[DFT (r2SCAN)] LaYRu2Co2B4 [C222]: average distance d_avg from Y to the 18 nearest atoms = 3.126 angstrom